KAs(001)/magnesium fluoride (100) heterojunction
functional: r²SCAN+rVV10 with HSE06 band edges
barrier height for holes going from KAs to MgF2: 8.08 eV
barrier height for electrons going from MgF2 to KAs: -0.205 eV

Fm-3m ScN(100) on Pmc21 InGaN2(010) [wurtzite (10-10)]
functional: r²SCAN+rVV10 with HSE06 band edges
barrier height for holes going from ScN to InGaN2: 0.653 eV
barrier height for electrons going from InGaN2 to ScN: -0.0181 eV

P-4m2 CdZnTe2(100) [zincblende (110)] on Cmce P(010)
functional: r²SCAN+rVV10 with HSE06 band edges
barrier height for holes going from CdZnTe2 to P: -0.782 eV
barrier height for electrons going from P to CdZnTe2: 0.354 eV

ilmenite-type calcium stannate (0001)/barium oxide (100) heterojunction
functional: r²SCAN+rVV10 with HSE06 band edges
barrier height for holes going from CaSnO3 to BaO: -3.13 eV
barrier height for electrons going from BaO to CaSnO3: -1.55 eV